Computed values

Calculations on the ligand-exchange pathway from CoCl₂ + SiH₂Cl₂ to CoHCl + SiHCl₃ in the gas phase with CCSD(T)//ωB97X-D3(BJ) (remark: not checked against measurements; the saddle lies below the separated products; its basis overbinds saddles with such heavy atoms, so the barrier is probably too low) yield an activation enthalpy at 298 K (from separated reactants, quartet path) of 47.8 kJ/mol.
Calculations on the gas-phase protolysis SiH3OCH3 + H2 → SiH4 + CH3OH with ωB97M-V//ωB97X-D3(BJ) (remark: this method missed its lab check on activation energies) yield an activation enthalpy at 298 K (from separated reactants, singlet path) of 211.4 kJ/mol.
Calculations on the gas-phase oxidative addition of HBr to CuCl to form CuHBrCl with PBE0-D3(BJ)//ωB97X-D3(BJ) (remark: the same calculation in ωB97M-V missed its lab check on activation energies) yield an activation enthalpy at 298 K (from separated reactants, triplet path) of 202.3 kJ/mol.
With CCSD(T)//ωB97X-D3(BJ), we obtain for the silyl-transfer reaction MoF₅ + SiH₂Cl₂ → Mo(SiHCl₂)F₄ + HF in the gas phase (remark: not checked against measurements; its basis overbinds saddles with such heavy atoms, so the barrier is probably too low) an activation enthalpy at 298 K (from separated reactants, doublet path) of 146.1 kJ/mol.